First-principles data

CaAgP3O9 (P-1)
functional: r2SCAN meta-GGA
mean Bader atomic volume of silver: 19.0 Å³
mean Bader atomic volume of calcium: 11.7 Å³
mean Bader atomic volume of phosphorus: 2.9 Å³
mean Bader atomic volume of oxygen: 15.4 Å³

BiIn3Br6 (P21/c)
functional: r2SCAN+rVV10
mean Bader atomic volume of bismuth: 22.0 Å³
mean Bader atomic volume of indium: 30.4 Å³
mean Bader atomic volume of bromine: 38.0 Å³

monoclinic Ac2AgIn3 (#8)
functional: r2SCAN meta-GGA
mean Bader atomic volume of actinium: 29.2 Å³
mean Bader atomic volume of silver: 27.3 Å³
mean Bader atomic volume of indium: 30.5 Å³

tetragonal NiPd5Zn4 (#123)
functional: r2SCAN meta-GGA
mean Bader atomic volume of nickel: 10.9 Å³
mean Bader atomic volume of palladium: 16.4 Å³
mean Bader atomic volume of zinc: 11.1 Å³

orthorhombic Y3ThP4 (#65)
functional: r2SCAN meta-GGA
mean Bader atomic volume of yttrium: 15.3 Å³
mean Bader atomic volume of thorium: 21.8 Å³
mean Bader atomic volume of phosphorus: 30.2 Å³

hexagonal ZrTiSbP (#186)
functional: r2SCAN meta-GGA
mean Bader atomic volume of zirconium: 14.6 Å³
mean Bader atomic volume of titanium: 10.7 Å³
mean Bader atomic volume of antimony: 30.1 Å³
mean Bader atomic volume of phosphorus: 23.2 Å³

monoclinic Fe9Al15O32 (#5)
functional: r2SCAN+U
mean Bader atomic volume of iron: 10.6 Å³
mean Bader atomic volume of aluminum: 3.2 Å³
mean Bader atomic volume of oxygen: 12.6 Å³

monoclinic Mg4Ir2In5 (#10)
functional: r2SCAN meta-GGA
mean Bader atomic volume of magnesium: 6.3 Å³
mean Bader atomic volume of iridium: 29.6 Å³
mean Bader atomic volume of indium: 28.8 Å³

Li10Zn3Ge4O16 (P1)
functional: r2SCAN meta-GGA
mean Bader atomic volume of lithium: 3.0 Å³
mean Bader atomic volume of zinc: 10.8 Å³
mean Bader atomic volume of germanium: 7.9 Å³
mean Bader atomic volume of oxygen: 16.2 Å³

K3NaCu2P2 (Pm)
functional: r2SCAN meta-GGA
mean Bader atomic volume of potassium: 21.7 Å³
mean Bader atomic volume of sodium: 11.7 Å³
mean Bader atomic volume of copper: 22.4 Å³
mean Bader atomic volume of phosphorus: 37.7 Å³

monoclinic Rb2K3InBr6 (#12)
functional: r2SCAN+rVV10
mean Bader atomic volume of rubidium: 29.0 Å³
mean Bader atomic volume of potassium: 22.1 Å³
mean Bader atomic volume of indium: 33.4 Å³
mean Bader atomic volume of bromine: 46.9 Å³

monoclinic Au6Zn5Sn (#10)
functional: r2SCAN meta-GGA
mean Bader atomic volume of gold: 20.5 Å³
mean Bader atomic volume of zinc: 11.8 Å³
mean Bader atomic volume of tin: 18.1 Å³